Calculated properties

When substitutional fluorine on the oxygen site (FO) in ZrSnO3 (R-3) is calculated with the study of a defect in HSE06 (with r2SCAN+rVV10's lattice and size correction), the HSE06 defect acceptor level above the VBM is 2.95 eV, the deepest defect energy level above the VBM or below the CBM, whichever is closer (DFT-HSE06) is 0.86 eV and the HSE06 dopant donor ionization energy E_C − E_D is 0.86 eV.

We ran the study of a defect in HSE06 (with r2SCAN's lattice and size correction) on substitutional nitrogen on the oxygen site (NO) in MgAu2HfO4 (P2/c) and found that its HSE06 defect acceptor level above the VBM is 0.12 eV and its deepest defect energy level above the VBM or below the CBM, whichever is closer (DFT-HSE06) is 0.12 eV.

We ran the study of a defect in HSE06 (with r2SCAN's lattice and size correction) on Sb on Ti's site in Ca2HfTiO6 (R-3) and found that its HSE06 defect acceptor level above the VBM is 4.08 eV, its deepest defect energy level above the VBM or below the CBM, whichever is closer (DFT-HSE06) is 1.29 eV and its HSE06 antimony donor ionization energy is 1.29 eV.

We ran the study of a defect in HSE06 (with r2SCAN+rVV10's lattice and size correction) on a zinc antisite on the gallium site (ZnGa) in Zn2Ga4Se5S3 (P21) and found that its HSE06 defect acceptor level above the VBM is 0.33 eV and its deepest defect energy level above the VBM or below the CBM, whichever is closer (DFT-HSE06) is 0.33 eV.

We ran the study of a defect in HSE06 (with r2SCAN+rVV10's lattice and size correction) on a hydrogen interstitial (H_i) in TaS2I2 (C2/m) and found that its HSE06 defect acceptor level above the VBM is 0.92 eV, its deepest defect energy level above the VBM or below the CBM, whichever is closer (DFT-HSE06) is 0.92 eV and its HSE06 formation energy of H_i⁺ at the VBM (H2 gas reference) is 1.71 eV.

We ran the study of a defect in HSE06 (with r2SCAN's lattice and size correction) on substitutional fluorine on the oxygen site (FO) in BiTeO4 (Cc) and found that its HSE06 defect acceptor level above the VBM is 2.32 eV, its deepest defect energy level above the VBM or below the CBM, whichever is closer (DFT-HSE06) is 1.56 eV and its HSE06 dopant donor ionization energy E_C − E_D is 1.56 eV.

We ran the study of a defect in HSE06 (on r2SCAN's structures) on substitutional fluorine on the oxygen site (FO) in olivine-type NaErGeO4 (remark: 4f levels left out) and found that its HSE06 defect acceptor level above the VBM is 3.75 eV, its deepest defect energy level above the VBM or below the CBM, whichever is closer (DFT-HSE06) is 1.77 eV and its HSE06 dopant donor ionization energy E_C − E_D is 1.77 eV.

When a hydrogen interstitial (H_i) in molybdenite (MoS2) (P63/mmc) is calculated with the study of a defect in HSE06 (with r2SCAN+rVV10's lattice and size correction), the HSE06 defect acceptor level above the VBM is 1.31 eV, the deepest defect energy level above the VBM or below the CBM, whichever is closer (DFT-HSE06) is 0.40 eV, the H_i donor depth below the CBM, calculated with the HSE06 hybrid functional is 0.40 eV and the HSE06 formation energy of H_i⁺ at the VBM (H2 gas reference) is 1.36 eV.